Computed values

Calculations on a (11$\bar{2}$0)-oriented surface of MgN$_2$V (#166) (7.2 Å thin film) with r2SCAN+D3(BJ)-ATM yield an E$_{vac}$ − E$_F$ of 3.7 eV.
Calculations on a (110)-oriented surface of Au$_2$CuSn$_4$ (#12) (7.7 Å thin film) with HSE06 yield an E$_{vac}$ − E$_F$ of 4.3 eV.
Calculations on a (001)-oriented surface of AgBa$_2$O$_4$ (#139) (6.4 Å thin film) with r2SCAN+rVV10 yield an E$_{vac}$ − E$_F$ of 3.6 eV.
Calculations on a (001)-oriented surface of AlAu$_3$Ga$_2$ (#59) (5.2 Å thin film) with N12 (remark: doubtful) yield an E$_{vac}$ − E$_F$ of 4.2 eV.
With r2SCAN, we obtain for a (010)-oriented surface of Mg$_2$Pd$_3$Zn$_4$ (#12) (5.9 Å thin film) an E$_{vac}$ − E$_F$ of 4.2 eV.
Calculations on the (001) surface of SrCuMnTe3 (P21/m) (9.0 Å film) with PBEsol yield an E$_{vac}$ − E$_F$ of 4.9 eV.
Calculations on a (010)-oriented surface of PdRu$_3$Si$_3$Zr$_2$ (#38) (10.9 Å thin film) with HSE12s yield an E$_{vac}$ − E$_F$ of 3.7 eV.
Calculations on the (311) surface of L12 TaIr3 (Pm-3m) (7.0 Å film) with LDA yield an E$_{vac}$ − E$_F$ of 4.5 eV.
Calculations on a (001)-oriented surface of Ge$_2$Pt$_4$Sr$_3$ (#12) (8.5 Å thin film) with HSE06 yield an E$_{vac}$ − E$_F$ of 3.6 eV.
Calculations on a (11$\bar{2}$0)-oriented surface of AsHfPZr (#160) (5.5 Å thin film) with LDA yield an E$_{vac}$ − E$_F$ of 4.2 eV.
With r2SCAN, we obtain for a (010)-oriented surface of BaFeN$_3$ (#12) (8.9 Å thin film) (remark: doubtful: the k-mesh, or the interpolation on it, may be too coarse) an E$_{vac}$ − E$_F$ of 2.4 eV.
With r2SCAN+SOC, we obtain for a (100)-oriented surface of AlCu$_2$Pt (#119) (3.7 Å thin film) an E$_{vac}$ − E$_F$ of 4.6 eV.